{"compound": "calcium bismuth fluoride CaBiF7", "space_group": "P2_1/m, No. 11", "method": "r2SCAN", "mean voltage with Li down to 1.5 V [V]": 3.94, "capacity for Li down to 1.5 V [mAh/g]": 351, "change of volume with Li down to 1.5 V [%]": 10}
{"compound": "magnesium cobalt fluoride MgCoF6", "space_group": "R-3, No. 148", "system": "metal: Li, role: cathode", "method": "r²SCAN+U", "mean voltage with Li down to 1.5 V [V]": 4.19, "capacity for Li down to 1.5 V [mAh/g]": 544, "change of volume with Li down to 1.5 V [%]": 20}
{"compound": "YCu3O6", "space_group": "C2/m", "system": "metal: Li, role: cathode", "method": "r2SCAN", "mean voltage with Li down to 1.5 V [V]": 2.39, "capacity for Li down to 1.5 V [mAh/g]": 642, "change of volume with Li down to 1.5 V [%]": 40}
{"compound": "orthorhombic FeO3Yb", "method": "r²SCAN+U", "mean voltage with Li down to 1.5 V [V]": 1.68, "capacity for Li down to 1.5 V [mAh/g]": 218, "change of volume with Li down to 1.5 V [%]": 45, "share of the capacity that fully reducing Fe could supply [%]": 100}
{"compound": "magnesium iron fluoride MgFeF6", "space_group": "P4_2nm, No. 102", "system": "metal: Li, role: cathode", "method": "r²SCAN+U", "mean voltage with Li down to 1.5 V [V]": 3.73, "capacity for Li down to 1.5 V [mAh/g]": 552, "change of volume with Li down to 1.5 V [%]": 10}
{"compound": "KLiPbCl6", "space_group": "R3", "method": "r²SCAN+rVV10", "mean voltage with Li down to 1.5 V [V]": 3.05, "capacity for Li down to 1.5 V [mAh/g]": 230, "change of volume with Li down to 1.5 V [%]": 5}
{"compound": "Bi2B3O6(PO4)", "space_group": "P1", "method": "r2SCAN", "mean voltage with Li down to 1.5 V [V]": 2.64, "capacity for Li down to 1.5 V [mAh/g]": 251, "change of volume with Li down to 1.5 V [%]": 18}
{"compound": "cesium iron fluoride Cs2FeF6", "space_group": "I4/mmm, No. 139", "method": "r²SCAN+U", "mean voltage with Li down to 1.5 V [V]": 3.22, "capacity for Li down to 1.5 V [mAh/g]": 246, "change of volume with Li down to 1.5 V [%]": 3}
{"compound": "bismuth fluoride BiF3", "space_group": "Ama2, No. 40", "system": "metal: Li, role: cathode", "method": "r2SCAN", "mean voltage with Li down to 1.5 V [V]": 2.86, "capacity for Li down to 1.5 V [mAh/g]": 302, "change of volume with Li down to 1.5 V [%]": 50}
{"compound": "Bi2O5Si", "space_group": "Cmc2_1, No. 36", "method": "r2SCAN", "mean voltage with Li down to 1.5 V [V]": 2.16, "capacity for Li down to 1.5 V [mAh/g]": 306, "change of volume with Li down to 1.5 V [%]": 61}
{"compound": "ClCu2O4P", "space_group": "P2_1/c, No. 14", "method": "r2SCAN", "mean voltage with Li down to 1.5 V [V]": 3.22, "capacity for Li down to 1.5 V [mAh/g]": 416, "change of volume with Li down to 1.5 V [%]": 23, "share of the capacity that fully reducing Cu could supply [%]": 100}
{"compound": "manganese chromium oxide MnCr5O16", "space_group": "P2_1/c, No. 14", "system": "metal: Li, role: cathode", "method": "r²SCAN+U", "mean voltage with Li down to 1.5 V [V]": 3.18, "capacity for Li down to 1.5 V [mAh/g]": 657, "change of volume with Li down to 1.5 V [%]": 2}
{"compound": "AsCu8O28P7", "space_group": "P1, No. 1", "method": "r2SCAN", "mean voltage with Li down to 1.5 V [V]": 3.29, "capacity for Li down to 1.5 V [mAh/g]": 451, "change of volume with Li down to 1.5 V [%]": 31, "share of the capacity that fully reducing Cu could supply [%]": 76}
{"compound": "AgBaF6", "space_group": "C2/m", "method": "r2SCAN", "mean voltage with Li down to 1.5 V [V]": 5.00, "capacity for Li down to 1.5 V [mAh/g]": 298, "change of volume with Li down to 1.5 V [%]": 7}
{"compound": "bismuth fluoride BiF5", "space_group": "I4/m, No. 87", "method": "r2SCAN", "mean voltage with Li down to 1.5 V [V]": 4.01, "capacity for Li down to 1.5 V [mAh/g]": 441, "change of volume with Li down to 1.5 V [%]": 29}